Simulation summary

According to r2SCAN+D3(BJ), AuAlSSe (space group Pm) has a theoretical band gap of 0.18 eV.
At the TM level, hexagonal boron iodide (space group P6₃/m, hexagonal) (at 6 GPa) shows a theoretical band gap of 2.00 eV.
At the r2SCAN+D3(BJ) level, trigonal MoCl₆ (molybdenum chloride) (space group P-31m, trigonal) (at 0.5 GPa) shows a theoretical band gap of 1.08 eV.
At the HSE06 level, trigonal Mg-Y-Ir-Ga compound MgYIr₂Ga₂ (space group P-3m1, trigonal) (+2% equibiaxial strain in (0001), other strain components zero) shows a theoretical band gap of 0.00 eV.
According to optB88-vdW, VCrIr3Fe3 (space group P-6m2) (remark: doubtful) has a theoretical band gap of 0.00 eV.
At the HSE06 level, orthorhombic ScRh₂Si₂ (scandium rhodium silicide) (space group Fmmm, orthorhombic) shows a theoretical band gap of 0.00 eV.
According to HSE06, orthorhombic ordered In₀.₂₅Al₀.₇₅As (space group Pmm2, orthorhombic) (in the unit cell of InAl₃P₄) has a theoretical band gap of 1.77 eV.
At the MGGAC level, ScAl2N3 (space group P-6m2) (-0.75% uniaxial strain along [1-100]) shows a theoretical band gap of 3.18 eV.
According to PBEsol, hexagonal Cu-Al compound Cu₅Al (space group P-62m, hexagonal) has a theoretical band gap of 0.00 eV.
According to vdW-DF2, LaRh2Pt3 (space group Cmmm) has a theoretical band gap of 0.00 eV.
At the PBEsol level, monoclinic La₂Sn₂S₃OCl₂ (space group Pm, monoclinic) (in the unit cell of La₂Pb₂S₃OCl₂) shows a theoretical band gap of 1.18 eV.
At the MS-PBEl level, trigonal Hg₃Ga₃Te₂SeI₃ (space group P31m, trigonal) shows a theoretical band gap of 0.99 eV.
At the HSE06 level, monoclinic RhCuTe₄ (rhodium copper telluride) (space group P2/m, monoclinic) shows a theoretical band gap of 0.00 eV.
At the HSE06 level, tetragonal ScAgTe₂ (scandium silver telluride) (space group P-42₁m, tetragonal) shows a theoretical band gap of 1.04 eV.
According to DSH, monoclinic Cs₂AcLaSe₄ (cesium actinium lanthanum selenide) (space group P2/m, monoclinic) has a theoretical band gap of 3.83 eV.
At the GW (G0W0 from PBEsol) level, monoclinic aluminium niobate (space group P2/c, monoclinic) (-1% (100) biaxial strain) shows a theoretical band gap of 4.99 eV.
At the r2SCAN level, orthorhombic NaLi₂Zr₃Rh₃Sn₃ (space group Imm2, orthorhombic) (at 12 GPa) shows a theoretical band gap of 1.62 eV.
At the HSE06 level, La3Zn2Ge (space group P4/mmm) shows a theoretical band gap of 0.00 eV.
According to PBEsol+DMFT, tetragonal Nb-Pd-Ga compound NbPdGa (space group I4mm, tetragonal) has a theoretical band gap of 0.00 eV.
According to HSE06, monoclinic Ca₆Se₃O₂ (space group C2/m, monoclinic) (-0.5% (001) biaxial strain) has a theoretical band gap of 0.63 eV.
According to r2SCAN+SOC, Ga3AlNAs3 (space group Pmm2) has a theoretical band gap of 0.00 eV.
According to HSE06, tetragonal CGe₂Pb₅ (space group I-42m, tetragonal) has a theoretical band gap of 0.00 eV.
At the HSE06 level, monoclinic K₂PbTiTe₄ (potassium lead titanium telluride) (space group P2/m, monoclinic) shows a theoretical band gap of 0.35 eV.
At the r2SCAN+SOC level, monoclinic ordered CsCuTe₀.₇₅Se₀.₂₅ (space group Cm, monoclinic) (uniaxial strain ε = -4.5% along [100]) shows a theoretical band gap of 1.70 eV.